Within DFT-PBE, Rh2CoSi4 [Pnma] is found to have an atomic volume of 13.7 Å³ per atom.